First-principles data

Compound	Symmetry	Method	Calculated energy band gap [eV]
triclinic ordered Cu₂Sn₀.₅Si₀.₅Te₃	P1	hybrid DFT (HSE06)	0.51